Computed values

| Compound | Symmetry | Functional | Result | lab value |
|---|---|---|---|---|
| CuCrHfS4 | Cm | r2SCAN meta-GGA | conduction-band effective mass along b 0.33 mₑ; effective mass m_n* for electrons 15° away from [10−1] 0.86 mₑ; effective mass m_n* for electrons 24° away from [101] 5.2 mₑ | - |
| In4Sn3O12 | P-1 | r2SCAN meta-GGA | effective mass m_n* for electrons 9° away from [1−10] 0.21 mₑ; electron mass transverse to that direction 0.20 mₑ | - |
| C11H12ClNO4 | P-1 | r²SCAN+rVV10 | effective electron mass at 10° to the c direction 4.5 mₑ; effective mass m_n* for electrons 11° away from [110] 12 mₑ | - |
| Na2BaV2O7 | R32 | r2SCAN meta-GGA | in-plane electron effective mass m*_ab 20 mₑ; m_e* along c 3.7 mₑ | - |
| CsPbF5 | Imma | r2SCAN meta-GGA | electron mass parallel to the a-axis 0.77 mₑ; m_e* along c 1.1 mₑ; conduction-band effective mass along b 1.2 mₑ | - |
| CaFe3Si4O12 | C2 | r²SCAN+U | effective mass m_n* for electrons 8° away from [10−1] 1.6 mₑ; conduction-band effective mass along b 1.6 mₑ; effective mass m_n* for electrons 26° away from [101] 2.1 mₑ | - |
| InS | Pnnm | r2SCAN meta-GGA | conduction-band effective mass along b 0.23 mₑ; m_e* along c 0.51 mₑ; electron mass parallel to the a-axis 0.75 mₑ | electron mass = 0.4 m_e (orthorhombic) |
| C11H19Cl2NO3RuS2 | P-1 | r²SCAN+rVV10 | m_e* (3° from [100]) 6.8 mₑ; electron effective mass at 4° from the normal to the ac plane 7.9 mₑ | - |
| Na3La2NpSe6 | C2/m | r²SCAN+rVV10 | m_e* (3° from [100]) 0.56 mₑ; conduction-band effective mass along b 0.57 mₑ; electron effective mass along a direction 3° from the reciprocal axis c* 0.65 mₑ | - |
| SrGeP2 | I-42d | r2SCAN meta-GGA | in-plane electron effective mass m*_ab 0.42 mₑ; m_e* along c 0.48 mₑ | - |
| Cs3ZnCl5 | I4/mcm | r²SCAN+rVV10 | in-plane electron effective mass m*_ab 0.48 mₑ; m_e* along c 0.43 mₑ | - |
| InTi2Cl8 | C2/m | r²SCAN+U+rVV10 | effective electron mass at 23° to the c direction 7.5 mₑ | - |